Cu(100) (clean surface), ordered monolayer of the thiol C4H10S (R-SH → RS* + ½ H2, R = butyl) / r2SCAN+rVV10 on rev-vdW-DF2 geometries (remark: not checked against measurements; without the metal adatoms that real thiolates bind; a small difference, which magnifies errors) / differential reaction energy per molecule from 3.94 to 4.51 molecules/nm² (negative = favorable): -1.8 eV / differential reaction energy per molecule from 4.51 to 5.26 molecules/nm² (negative = favorable): -1.7 eV